{"compound": "ordered LiTa₀.₅Nb₀.₅O₃", "space_group": "R3", "method": "DFT-r2SCAN", "axial thermal expansivity (1/a)(da/dT) at 300 K [10⁻⁶/K]": 16.1, "thermal expansion coefficient along the b axis at 300 K [10⁻⁶/K]": 16.1, "αc(300 K) [10⁻⁶/K]": 4.3}